Computed values

tantalum molybdenum selenide (TaMo3Se8) (P-6m2), bromine dopant on a selenium site (site 4 of 4), 1 in 24 / r²SCAN+D3(BJ) / ΔE_sub 1.00 eV
Mn-Au-Ag compound MnAu4Ag (P4/mmm), nickel dopant on a manganese site, 1 in 4 / GGA-PBEsol (remark: not the ground state) / ΔE_sub 0.36 eV
stannite-type SnHgCu2Te4, palladium dopant on a copper site, 1 in 8 / PET-OMat-S (machine-learned potential) / ΔE_sub 0.01 eV
NiAs-type NbS, nitrogen dopant on a sulfur site, 1 in 18 / HSE / ΔE_sub 1.12 eV
Sn5Ge4Si3 (Cm), Bi substituting for Sn (next to 1 Ge and 3 Sn), 1 in 15 / PET-OMAD-S (machine-learned potential) / ΔE_sub 0.44 eV
In3ZnAsSe4 (P1), hafnium dopant on an indium site (site 2 of 3), 1 in 12 / HSE (remark: doubtful: it includes the strain energy of another functional's geometry) / ΔE_sub 0.00 eV
hafnium tungsten carbide (HfW2C2) (R-3m), boron dopant on a carbon site, 1 in 14 / MACE-MPA-0 (machine-learned potential) / ΔE_sub 0.22 eV
La-Y-Pd compound LaYPd6 (P4/mmm), zirconium dopant on an yttrium site, 1 in 4 / PET-OMAD-S (machine-learned potential) / ΔE_sub -0.15 eV
ScHCl (R-3m), W substituting for Sc, 1 in 8 / rVV10 / ΔE_sub 5.47 eV
NiZrGeAs (P4/nmm), Al substituting for Ni, 1 in 8 / GGA-PBEsol / ΔE_sub 0.08 eV
tantalum telluride (TaTe4) (C2/c), indium dopant on a tantalum site, 1 in 6 / GGA-PBEsol (remark: doubtful) / ΔE_sub 1.84 eV
Ti-Ga compound Ti3Ga (Pm-3n), aluminum dopant on a gallium site, 1 in 8 / GGA-PBEsol / ΔE_sub 0.50 eV
Bi3InS6 (Cm), Zn substituting for Bi (site 3 of 3), 1 in 9 / HSE (remark: doubtful: it includes the strain energy of another functional's geometry) / ΔE_sub 0.41 eV
cadmium selenide (CdSe) (Fm-3m), erbium dopant on a cadmium site, 1 in 16 / PET-OMat-S (machine-learned potential) / ΔE_sub -3.36 eV
Mn-Fe compound Mn3Fe4 (R3), platinum dopant on an iron site (site 2 of 2), 1 in 20 / GGA-PBEsol (remark: doubtful: two programs disagree under PBEsol) / ΔE_sub -0.13 eV
Hf2NbC3 (P-3m1), Zr substituting for Nb, 1 in 4 / r²SCAN / ΔE_sub -0.72 eV